Computed values

| Formula | Symmetry | Method | Result |
|---|---|---|---|
| triclinic Au₂BaF₁₂ | P1 | r²SCAN+rVV10 | me* (11° from [011]) 2.9 m_0; me* at 25° from the (010) plane normal 4.9 m_0; electron effective mass at 16° from the a axis 8.1 m_0 |
| triclinic V₃CuO₈ | P1̄ | DFT (r2SCAN) | me* at 24° from the (010) plane normal 1.9 m_0; electron effective mass at 31° from the c axis 3.0 m_0; electron effective mass at 38° from the a axis 7.7 m_0 |
| triclinic C₁₁H₁₆Cl₂N₂OPdS | P1̄ | r²SCAN+rVV10 | me* (19° from [101̄]) 8.9 m_0; me* (20° from [101]) 22 m_0 |
| orthorhombic Sr₃NaSb₂H | Immm | r²SCAN+rVV10 | electron effective mass along the c axis 0.57 m_0; electron effective mass along [010] 0.60 m_0; electron effective mass me* along the a direction 1.7 m_0 |
| C12H12FNO3 | P-1 | r²SCAN+rVV10 | electron effective mass at 12° from the a axis 2.4 m_0; effective electron mass along a direction 10° from [010] 5.4 m_0; effective electron mass at 3° to the ab-plane normal 44 m_0 |
| tetragonal Sc₂O₂Se | I4/mmm | DFT (r2SCAN) | ab-plane effective electron mass 1.8 m_0 |
| BaZrF6 | P21/c | DFT (r2SCAN) | electron effective mass along [010] 4.2 m_0; electron effective mass at 16° from the c axis 8.4 m_0; conduction-band effective mass 16° off the bc-plane normal 22 m_0 |
| BaLa3Mn4O10 | Cc | r²SCAN+U | electron effective mass along the c axis 1.8 m_0; electron effective mass along [010] 2.3 m_0 |
| orthorhombic Pb₃Te₂S | Immm | r²SCAN+rVV10 | electron effective mass me* along the a direction 0.17 m_0; electron effective mass along the c axis 0.20 m_0; electron effective mass along [010] 0.21 m_0 |
| monoclinic SnCdAg₂S₄ | Pc | r²SCAN+rVV10 | electron effective mass at 4° from the a axis 0.14 m_0; electron effective mass along [010] 0.15 m_0; effective electron mass at 4° to the ab-plane normal 0.16 m_0 |
| FrPuO4 | P4/mmm | DFT (r2SCAN) | ab-plane effective electron mass 1.1 m_0 |
| orthorhombic ScSeO₃Br | Pnma | DFT (r2SCAN) | electron effective mass along [010] 0.94 m_0; electron effective mass along the c axis 7.7 m_0; electron effective mass me* along the a direction 15 m_0 |
| monoclinic Tb₂PmTl₃S₆ | C2/m | r²SCAN+rVV10 | electron effective mass me* along the a direction 0.63 m_0; electron effective mass along [010] 0.66 m_0; effective mass of electrons along the ab-plane normal 5.2 m_0 |
| orthorhombic MnAg₂GeS₄ | Pna2₁ | DFT (r2SCAN) | electron effective mass along [010] 0.28 m_0; electron effective mass along the c axis 0.30 m_0; electron effective mass me* along the a direction 0.34 m_0 |
| orthorhombic AlMnLiO₄ | Imma | r²SCAN+U | electron effective mass along [010] 1.0 m_0; electron effective mass me* along the a direction 1.6 m_0; electron effective mass along the c axis 5.0 m_0 |
| monoclinic PaCs₃Cl₇ | Cm | r²SCAN+rVV10 | effective electron mass at 12° to the ab-plane normal 49 m_0 |